Simulation summary

formula, space group, system, functional, remark, result
Mg4STe3, #25, Ne at an interstitial site (Ne_i), r²SCAN+rVV10, -, E_bind (single Ne interstitial) -0.54 eV; change in cell volume induced by one extra neon atom 8.3 Å^3; change in total magnetization of the cell upon insertion of one Ne atom 0.00 μ_B
zirconium titanium nitride Zr2TiN2, #12, Ne at an interstitial site (Ne_i), DFT (r2SCAN), -, E_bind (single Ne interstitial) -4.41 eV; change in cell volume induced by one extra neon atom 10.1 Å^3; change in total magnetization of the cell upon insertion of one Ne atom 0.00 μ_B
W7Mo, Im-3m, interstitial Ne, DFT (r2SCAN), -, E_bind (single Ne interstitial) -11.05 eV; change in cell volume induced by one extra neon atom 15.1 Å^3; change in total magnetization of the cell upon insertion of one Ne atom 0.00 μ_B
Co-Ni compound Co8Ni3, #12, Ne at an interstitial site (Ne_i), DFT (r2SCAN), with the framework broken, E_bind (single Ne interstitial) -7.63 eV
hexagonal NNi3, -, Ne at an interstitial site (Ne_i), DFT (r2SCAN), -, E_bind (single Ne interstitial) -5.27 eV; change in cell volume induced by one extra neon atom 18.8 Å^3; change in total magnetization of the cell upon insertion of one Ne atom 0.00 μ_B
Co-Al compound Co2Al5, #194, Ne at an interstitial site (Ne_i), DFT (r2SCAN), -, E_bind (single Ne interstitial) -4.70 eV; change in cell volume induced by one extra neon atom 15.2 Å^3; change in total magnetization of the cell upon insertion of one Ne atom 0.00 μ_B
vanadium carbide V4C, #141, Ne at an interstitial site (Ne_i), DFT (r2SCAN), -, E_bind (single Ne interstitial) -5.61 eV; change in cell volume induced by one extra neon atom 9.6 Å^3; change in total magnetization of the cell upon insertion of one Ne atom 0.00 μ_B
zirconium aluminum carbide Zr3Al3C5, #194, Ne at an interstitial site (Ne_i), DFT (r2SCAN), -, E_bind (single Ne interstitial) -4.68 eV; change in cell volume induced by one extra neon atom 9.5 Å^3; change in total magnetization of the cell upon insertion of one Ne atom 0.00 μ_B
nickel platinum silicide Ni7PtSi8, #2, Ne at an interstitial site (Ne_i), DFT (r2SCAN), with the framework broken, E_bind (single Ne interstitial) -5.43 eV
BiIn2Te3, Immm, interstitial Ne, r²SCAN+rVV10, -, E_bind (single Ne interstitial) -1.35 eV; change in cell volume induced by one extra neon atom 24.3 Å^3; change in total magnetization of the cell upon insertion of one Ne atom 0.00 μ_B
TaRu3, P-6m2, interstitial Ne, DFT (r2SCAN), with the framework broken, E_bind (single Ne interstitial) -7.15 eV
palladium boride Pd5B, #14, Ne at an interstitial site (Ne_i), DFT (r2SCAN), -, E_bind (single Ne interstitial) -4.79 eV; change in cell volume induced by one extra neon atom 19.7 Å^3; change in total magnetization of the cell upon insertion of one Ne atom 0.00 μ_B
zinc molybdenum nitride ZnMoN2, #186, Ne at an interstitial site (Ne_i), DFT (r2SCAN), -, E_bind (single Ne interstitial) -3.95 eV; change in cell volume induced by one extra neon atom 8.5 Å^3; change in total magnetization of the cell upon insertion of one Ne atom 0.00 μ_B
ruthenium silicide RuSi2, #64, Ne at an interstitial site (Ne_i), DFT (r2SCAN), in a cell of 24 atoms, E_bind (single Ne interstitial) -5.04 eV; change in cell volume induced by one extra neon atom 11.9 Å^3
scandium zirconium nitride Sc2ZrN3, #71, Ne at an interstitial site (Ne_i), DFT (r2SCAN), -, E_bind (single Ne interstitial) -6.79 eV; change in cell volume induced by one extra neon atom 13.6 Å^3; change in total magnetization of the cell upon insertion of one Ne atom 0.00 μ_B